CoNiAu₂Sn₄ intermetallic in P2/m, under biaxial strain of +2% in the (100) plane
functional: LAK
near-Fermi-level density of states (DOS, window half-width ≈ 0.2 eV): 0.450 states/eV per atom

GaGe₂SbTe₅ in P3m1, at a pressure of 4 GPa
functional: DFT (PBEsol)
near-Fermi-level density of states (DOS, window half-width ≈ 0.2 eV): 0.282 states/eV per atom

B20 NiSi in P213, -1% biaxial strain in the (001) plane
functional: DFT-LDA
near-Fermi-level density of states (DOS, window half-width ≈ 0.2 eV): 0.319 states/eV per atom
strain energy per atom: 1.265 meV atom⁻¹
mean in-plane stress (negative in compression): -1.723 GPa

ZrW₂Mo intermetallic in P2/m, shear strain of +1.5% between the [001] and [010] directions
functional: RPBE
near-Fermi-level density of states (DOS, window half-width ≈ 0.2 eV): 0.818 states/eV per atom
average Fermi velocity: 4.750 10⁵ m/s
strain energy per atom: 0.944 meV atom⁻¹
shearing stress (τ): 1.128 GPa

Tl₃Mg intermetallic in P6₃/mmc, uniaxial strain ε = +3% along [112̄0]
functional: DFT (PBE)
near-Fermi-level density of states (DOS, window half-width ≈ 0.2 eV): 0.496 states/eV per atom
strain energy per atom: 0.122 meV atom⁻¹
σ (uniaxial, tension positive): -0.034 GPa

platinum iridium silicide (PtIrSi) in F4̄3m
functional: r2SCAN meta-GGA
near-Fermi-level density of states (DOS, window half-width ≈ 0.2 eV): 0.564 states/eV per atom
average Fermi velocity: 4.053 10⁵ m/s

lanthanum zirconium bromide (LaZrBr₂) in R3m
functional: PBE+D3(BJ)
remark: doubtful: the average over energy may be far from the value at the Fermi level itself, and can even change the other way
near-Fermi-level density of states (DOS, window half-width ≈ 0.2 eV): 1.123 states/eV per atom

Ge₂HfSi₂W in C2
functional: r2SCAN meta-GGA
near-Fermi-level density of states (DOS, window half-width ≈ 0.2 eV): 0.191 states/eV per atom